Computed values

With PBE+D3(BJ), we obtain for a sheet of TiSnS4 [P2/m] (1 layer) a nearest-neighbor distance averaged over all atoms of 2.472 angstrom, a height difference Δz between the highest and lowest atoms of 2.923 angstrom, a length of lattice vector a of 3.516 angstrom and a b of 6.220 angstrom.

With DFT (PBEsol), we obtain for the (11-20) surface of In4NPAs2 [R3m] (10.2 Å film) a nearest-neighbor distance averaged over all atoms of 2.413 angstrom, a separation of the film's two opposite outermost atomic planes of 9.261 angstrom and a smallest interatomic separation of 2.073 angstrom.

With r2SCAN meta-GGA, we obtain for MgReN2 [P63/mmc] a volume of 10 Å3/atom.

With r2SCAN meta-GGA, we obtain for As substituting for S (site 1 of 4) in Cd2Zn3S4Se [R3m] (25% As) a length of lattice vector a of 3.938 angstrom, a c of 50.94 angstrom, an average distance from the dopant site to its 4 nearest neighbors of 2.588 angstrom and a relative variation of the volume per atom of 1.557 %.